First-principles data

monoclinic HfO2, Nb-Zr pair (NbHf–ZrHf), charge 0, spin 1/2, about C1 symmetry, nucleus: Hf with 7 O at 2.04 to 2.24 Å, 3.41 Å from the atom with the most spin / HSE (remark: hardly checked against measurements for such a metal; the isotropic part lacks core polarization) / isotropic hyperfine coupling constant of ¹⁷⁷Hf: 19.9 MHz / ¹⁷⁷Hf dipolar HFC A_dip (A∥ = A_iso + 2A_dip): 0.47 MHz